crystal  symmetry  method  result
Zr3CoNiAuAl3  #174  r²SCAN  nearest neighbours (Ni–Al) 2.45 Å; nearest neighbours (Zr–Co) 2.64 Å; nearest neighbours (Au–Al) 2.70 Å
C44H28LiN4  P-1  HSE06  theoretical least direct gap 1.05 eV
Sc2CrAgC  P4/mmm  r²SCAN  mean interband ε2 from 800 to 2500 nm 22
Ca3Au8Sn  #160  r²SCAN  interband ε2 (3 eV) 8.9; interband ε2 (5 eV) 5.1